Computed values

Y3Mg2Al in #123, constrained to the Y3Ag2Al lattice
functional: SCAN
density of states within about 0.2 eV of the Fermi level: 0.844 states/eV per atom

ScAgCd2 in #225, (111) plane strained biaxially by +1.6%, remaining dimensions unchanged
functional: WC
density of states within about 0.2 eV of the Fermi level: 0.476 states/eV per atom
mean Fermi velocity: 5.564 10⁵ m/s

V2MoCr in #225, +1.5% strain applied along the [110] axis
functional: r2SCAN-L
density of states within about 0.2 eV of the Fermi level: 0.885 states/eV per atom
mean Fermi velocity: 4.844 10⁵ m/s
energy relative to the unstrained cell: 1.237 meV/atom
uniaxial stress, positive in tension: 1.797 GPa

MgZrCuAg in #216, constrained to the MgZrAuAg lattice
functional: TM
density of states within about 0.2 eV of the Fermi level: 0.514 states/eV per atom
mean Fermi velocity: 4.474 10⁵ m/s

Sc3Ru2Al in P4/mmm
functional: r²SCAN
density of states within about 0.2 eV of the Fermi level: 0.473 states/eV per atom

Ru2PtNi in #65, (100) biaxial strain, ε = +2.4%
functional: r²SCAN
density of states within about 0.2 eV of the Fermi level: 1.462 states/eV per atom
mean Fermi velocity: 3.573 10⁵ m/s
Drude plasma energy (mean over directions): 7.492 eV
resistivity times mean free path, ρλ (mean over directions): 4.332 10⁻¹⁶ Ω m²
energy relative to the unstrained cell: 20.20 meV/atom
mean in-plane stress, positive in tension: 9.924 GPa

FeRh2In in P4/mmm, -1.5% uniaxial strain along [100]
functional: N12
density of states within about 0.2 eV of the Fermi level: 0.892 states/eV per atom
mean Fermi velocity: 2.214 10⁵ m/s
spin polarisation near the Fermi level: -73.67 %
largest spin moment on one atom: 3.025 μB
energy relative to the unstrained cell: 0.513 meV/atom
uniaxial stress, positive in tension: -0.721 GPa

Ni3Sn in P63/mmc, -0.8% biaxial strain in the (10-10) plane
functional: PBEsol
density of states within about 0.2 eV of the Fermi level: 0.580 states/eV per atom
energy relative to the unstrained cell: 1.670 meV/atom
mean in-plane stress, positive in tension: -2.753 GPa

ordered Sn1.5Si1.5Pb in #38, under 3 GPa pressure
functional: r2SCAN+rVV10+SOC
density of states within about 0.2 eV of the Fermi level: 0.091 states/eV per atom

Pd7Li in Fm-3m
functional: HSE06
density of states within about 0.2 eV of the Fermi level: 1.164 states/eV per atom

Si3GeSn2 in P3m1, -0.75% biaxial strain in the (0001) plane
functional: PBEsol
density of states within about 0.2 eV of the Fermi level: 0.026 states/eV per atom
energy relative to the unstrained cell: 1.310 meV/atom
mean in-plane stress, positive in tension: -1.130 GPa

WMoVC3 in P-6
functional: revTPSS
density of states within about 0.2 eV of the Fermi level: 0.483 states/eV per atom

HfNi2Si2 in #139, under 15 GPa pressure
functional: r²SCAN
density of states within about 0.2 eV of the Fermi level: 0.492 states/eV per atom

TaNbC in #69
functional: r²SCAN
density of states within about 0.2 eV of the Fermi level: 0.447 states/eV per atom

Ta2WMo in P4mm
functional: HSEsol
density of states within about 0.2 eV of the Fermi level: 0.485 states/eV per atom
mean Fermi velocity: 8.292 10⁵ m/s

Cd3IrAu2 in P4/mmm, on the lattice of Mg3IrAu2
functional: HSE06
density of states within about 0.2 eV of the Fermi level: 0.215 states/eV per atom

LaCu2GaGe in #107, constrained to the LaRh2GaGe lattice
functional: r2SCAN+SOC
density of states within about 0.2 eV of the Fermi level: 0.366 states/eV per atom

Ti2PtPdGa2 in #187
functional: HSE06
density of states within about 0.2 eV of the Fermi level: 0.429 states/eV per atom

B33 NiTi in #63
functional: HSEsol
density of states within about 0.2 eV of the Fermi level: 0.257 states/eV per atom
mean Fermi velocity: 4.165 10⁵ m/s

ordered Zr0.25Ti0.75N in #47
functional: MS-PBEl
density of states within about 0.2 eV of the Fermi level: 0.385 states/eV per atom

Au2Ni2SnSb in I4mm
functional: LAK
density of states within about 0.2 eV of the Fermi level: 0.614 states/eV per atom

indium monophosphide in #194, under 2 GPa pressure
functional: HSE12s
density of states within about 0.2 eV of the Fermi level: 0.240 states/eV per atom
mean Fermi velocity: 6.678 10⁵ m/s

MoPd4 in R-3m, +0.75% biaxial strain in the (0001) plane
functional: r²SCAN
density of states within about 0.2 eV of the Fermi level: 1.248 states/eV per atom
energy relative to the unstrained cell: 2.156 meV/atom
mean in-plane stress, positive in tension: 2.932 GPa

Ti2CoAl3 in #166, under 2 GPa pressure
functional: LDA
density of states within about 0.2 eV of the Fermi level: 1.052 states/eV per atom